First-principles data

Crystal; Case; Method; Remark; Segregation energy relative to a substitutional site in bulk TiSi2 (negative = favorable segregation) [eV]
TiSi2 (Strukturbericht C54), (113) twin boundary, Zr on Ti site; on the Ti site 2.0 Å from the boundary plane, 1 solute atom per 0.72 nm², a < b < c setting; r²SCAN; not checked against measurements; -0.07
Ni_Si at the coincidence-site interface between C54 TiSi2(001) and 3C-SiC(111) terminated by Si; substituting on the most open Si site, one solute atom per 0.59 nm², matched at 3:7 surface cells, rotated by 10.7°, SiC strained by 1.6% and 1%, with a the shortest axis and c the longest; r²SCAN; "not checked against measurements; an idealized interface, with no sites tried inside the SiC"; -2.40
aluminum substituted for silicon at the coherent interface between C54-phase TiSi2(001) and oxygen-terminated alpha-quartz SiO2(0001); substituting on the most open Si site, one solute atom per 0.59 nm², matched at 1:1 surface cells, rotated by 0.1°, SiO2 strained by -2.9% and -3.4%, with a the shortest axis and c the longest; r²SCAN; "not checked against measurements; an idealized interface, with no sites tried inside the SiO2"; -0.30